{"formula": "bare monoclinic-phase ZrO2 (001) substrate", "case": "surface Zr atom (bonded to 6 O, and to S of the adsorbate; 1.1 Å below the adsorbate-free surface's top heavy atom) beside reacted EtSH (split into C2H5S (on Zr) and H (on O)), 0.93 nm⁻² coverage", "xc": "r²SCAN ΔSCF on r²SCAN+rVV10 geometries", "remark": "its lab check passed, but had no case like this; the surface is metastable, as it has a lower form; other products may be lower; less sure for a transition metal in a compound", "core-level Zr 3d5/2 binding-energy shift (relative to the substrate's own line) [eV]": 0.12, "initial-state part of the Zr 3d5/2 shift (relative to the substrate's own line) [eV]": 0.22, "final-state (screening) part of the Zr 3d5/2 shift (relative to the substrate's own line) [eV]": -0.10}